Computed values

Calculations on I_S in tetragonal SnZnCu2S4 in I-4 (1 out of 16) with DFT (PBEsol) yield a substitution energy of 1.0 eV.
With MS-PBEl, we obtain for Sb substituting for Se (5-fold site) in La4MnOSe6 in P63mc (1 in 12) (remark: doubtful: it includes the strain energy of another functional's geometry) a substitution energy of 2.5 eV.
Calculations on Pd_Pt in tetragonal In3PtY4 in P4/mmm (1 out of 4) with r2SCAN+SOC (remark: doubtful: it includes the strain energy of another functional's geometry) yield a substitution energy of 0.6 eV.
Calculations on S substituting for O (4-fold site) in NaBiZr2O6 in R3 (1 in 18) with DFT-LDA (remark: doubtful: it includes the strain energy of another functional's geometry) yield a substitution energy of 3.3 eV.